Relaxed structures from a DFT study of a free-standing (101) film of 8 cation layers cut from polar orthorhombic (Pca21) ZrO2; polar axis c, with 5 H2O taken up on each face per 37 Å² cell

They can include metastable forms, forms that only their symmetry keeps from distorting, and reference structures, such as a clean host or a free molecule. Many lattices were held, and may come from another functional. Learned potentials proposed many of the starting structures, and made any amorphous part.

A film (20 H, 42 O and 16 Zr atoms), relaxed in r2SCAN+rVV10:
78
Lattice="5.0622 0 0 0 7.3253 0 0 0 35.5" pbc="T T F"
H 0.52 2.356 7.012
O 0.864 2.105 7.871
H 1.716 0.754 8.425
H 1.07 2.964 8.389
H 2.781 6.919 8.717
O 4.178 5.764 8.839
H 2.104 4.63 8.935
H 4.936 5.136 8.865
O 1.968 0.019 9.029
H 4.961 1.177 9.216
O 1.327 4.17 9.277
H 4.541 6.593 9.265
O 4.745 0.717 10.044
H 4.267 2.546 10.336
H 3.317 5.654 10.358
O 4.416 3.226 11.011
O 2.676 5.758 11.098
Zr 1.341 0.223 11.264
O 2.128 2.115 11.344
Zr 1.23 4.051 11.411
O 0.241 5.85 11.765
O 0.204 0.97 12.864
Zr 3.66 2.179 12.852
O 2.64 0.139 13.038
O 2.483 4.067 13.035
Zr 3.786 5.686 13.17
O 5.007 3.814 13.409
O 2.73 2.133 14.694
O 4.859 6.375 14.737
Zr 1.372 0.335 14.782
Zr 1.378 3.767 15.001
O 2.443 5.632 14.968
O 0.298 1.978 15.481
O 2.409 0.288 16.562
O 0.264 4.492 16.562
Zr 3.744 5.762 16.658
Zr 3.769 1.884 16.835
O 2.672 3.69 16.767
O 4.831 0.073 17.328
O 4.819 2.615 18.434
O 2.662 5.685 18.388
Zr 1.365 3.857 18.486
O 2.418 1.815 18.62
Zr 1.348 7.314 18.698
O 0.25 5.49 19.172
O 0.28 0.711 20.298
Zr 3.734 1.96 20.32
O 2.415 3.796 20.257
O 2.682 7.227 20.434
Zr 3.765 5.415 20.568
O 4.824 3.588 21.064
O 2.635 1.846 22.041
Zr 1.365 0.049 22.176
O 4.743 6.172 22.184
O 2.306 5.385 22.254
Zr 1.389 3.488 22.402
O 0.273 1.714 22.976
O 2.896 3.485 23.926
O 2.47 7.323 23.909
O 0.393 4.438 24.041
Zr 3.591 5.486 24.028
Zr 3.724 1.625 24.26
H 0.356 3.798 24.811
O 4.717 7.104 24.91
H 0.535 7.064 25.299
O 0.01 2.48 25.682
H 1.517 2.102 25.937
O 3.149 5.133 26.018
O 2.47 1.823 26.119
H 2.754 4.266 26.173
H 4.646 2.675 26.523
H 2.351 1.009 26.719
H 2.403 6.298 26.971
H 4.328 5.641 27.326
O 2.082 7.046 27.531
H 1.173 6.778 27.815
O 4.745 6.033 28.119
H 4.021 6.555 28.488

A film (20 H, 42 O and 16 Zr atoms), relaxed in r2SCAN+rVV10:
78
Lattice="5.0622 0 0 0 7.3253 0 0 0 35.3" pbc="T T F"
H 0.509 2.357 7
O 0.85 2.104 7.86
H 1.709 0.754 8.413
H 1.061 2.961 8.378
H 2.779 6.924 8.707
O 4.175 5.761 8.827
H 2.1 4.626 8.925
H 4.933 5.133 8.856
O 1.965 0.022 9.02
H 4.954 1.176 9.208
O 1.323 4.166 9.268
H 4.538 6.589 9.254
O 4.741 0.714 10.037
H 4.261 2.547 10.328
H 3.312 5.654 10.349
O 4.412 3.226 11.005
O 2.672 5.759 11.089
Zr 1.337 0.223 11.256
O 2.124 2.114 11.339
Zr 1.227 4.05 11.403
O 0.238 5.848 11.757
Zr 3.656 2.179 12.846
O 0.199 0.967 12.856
O 2.635 0.138 13.032
O 2.479 4.068 13.027
Zr 3.783 5.686 13.162
O 5.003 3.813 13.402
O 2.724 2.134 14.687
O 4.856 6.373 14.73
Zr 1.368 0.335 14.774
Zr 1.372 3.768 14.995
O 2.439 5.631 14.962
O 0.292 1.977 15.472
O 2.405 0.29 16.555
O 0.258 4.49 16.556
Zr 3.739 5.762 16.651
Zr 3.765 1.885 16.828
O 2.665 3.689 16.762
O 4.826 0.072 17.321
O 4.816 2.614 18.426
O 2.655 5.686 18.377
Zr 1.361 3.858 18.483
O 2.415 1.815 18.615
Zr 1.344 7.314 18.689
O 0.245 5.489 19.165
O 0.277 0.712 20.291
Zr 3.73 1.96 20.311
O 2.413 3.8 20.253
O 2.677 7.222 20.428
Zr 3.768 5.417 20.568
O 4.825 3.582 21.055
O 2.632 1.848 22.029
Zr 1.36 0.046 22.166
O 4.747 6.17 22.175
O 2.308 5.381 22.263
Zr 1.386 3.488 22.392
O 0.273 1.71 22.977
O 2.466 0.007 23.9
O 2.884 3.469 23.935
O 0.374 4.424 24.034
Zr 3.567 5.481 24.054
Zr 3.722 1.624 24.251
H 0.369 3.776 24.792
O 4.729 7.095 24.903
H 0.588 7.012 25.175
O 5.052 2.465 25.729
H 1.529 2.042 26.014
O 2.981 5.202 25.984
O 2.488 1.784 26.127
H 2.514 4.378 26.163
H 4.57 2.891 26.449
H 2.535 1.004 26.785
H 2.791 6.34 27.152
H 0.099 1.076 27.316
O 2.665 7.125 27.751
H 3.556 7.306 28.131
O 0.074 0.695 28.204
H 0.941 0.262 28.3

A film (20 H, 42 O and 16 Zr atoms), relaxed in r2SCAN+rVV10:
78
Lattice="5.0622 0 0 0 7.3253 0 0 0 35.6" pbc="T T F"
H 0.964 2.353 6.992
O 1.117 2.104 7.905
H 1.206 2.963 8.456
H 4.182 6.153 8.634
H 2.171 1.015 8.743
O 4 5.221 8.799
H 4.884 4.826 8.989
H 0.208 1.085 9.077
H 2.179 4.561 9.071
O 2.476 0.344 9.389
O 1.379 4.127 9.412
H 3.463 0.521 9.592
O 4.924 0.679 9.894
H 4.417 2.432 10.425
H 3.275 5.653 10.42
O 4.466 3.115 11.116
O 2.686 5.78 11.195
Zr 1.327 0.195 11.36
Zr 1.245 4.034 11.525
O 2.113 2.102 11.581
O 0.218 5.812 11.803
O 0.077 0.846 12.904
Zr 3.664 2.202 13.005
O 2.515 4.129 13.148
O 2.562 0.107 13.196
Zr 3.81 5.748 13.257
O 5.037 3.806 13.49
O 2.68 2.161 14.815
Zr 1.358 0.334 14.936
O 4.91 6.304 14.851
Zr 1.371 3.811 15.099
O 2.469 5.634 15.129
O 0.237 1.978 15.512
O 2.434 0.318 16.682
O 0.235 4.439 16.684
Zr 3.761 5.762 16.787
Zr 3.778 1.917 16.937
O 2.654 3.691 16.902
O 4.876 0.082 17.381
O 4.843 2.583 18.548
O 2.649 5.705 18.5
Zr 1.36 3.863 18.607
O 2.43 1.823 18.749
Zr 1.347 0.011 18.803
O 0.224 5.501 19.246
O 0.268 0.695 20.41
Zr 3.74 1.968 20.434
O 2.427 3.815 20.37
O 2.677 7.235 20.552
Zr 3.768 5.435 20.674
O 4.844 3.6 21.15
O 2.633 1.859 22.15
Zr 1.365 0.059 22.289
O 4.748 6.173 22.297
O 2.309 5.398 22.367
Zr 1.391 3.502 22.508
O 0.267 1.727 23.075
O 2.473 0.011 24.02
O 2.901 3.496 24.034
O 0.397 4.447 24.15
Zr 3.595 5.497 24.136
Zr 3.727 1.637 24.37
H 0.36 3.807 24.92
O 4.723 7.116 25.015
H 0.537 7.076 25.415
O 0.014 2.491 25.79
H 1.52 2.119 26.044
O 3.155 5.142 26.128
O 2.473 1.838 26.228
H 2.762 4.274 26.281
H 4.651 2.686 26.632
H 2.346 1.021 26.821
H 2.387 6.303 27.068
H 4.31 5.653 27.451
O 2.059 7.054 27.62
H 1.152 6.786 27.913
O 4.727 6.048 28.243
H 4.005 6.575 28.608
